DFT results

Crystal; Space group; Case; Method; Result
ordered Mg0.4Zn0.6O; R-3m, no. 166; +2% uniaxial strain along [11-20], other dimensions held; PET-OMAD-S (machine-learned potential); "energy relative to the unstrained cell 3.432 meV/atom; uniaxial stress, positive in tension 5.511 GPa"
ordered W0.5Mo0.5Co3; P-6m2, no. 187; at 10 GPa; DFT (PBEsol); net magnetic moment 0.2 μB per atom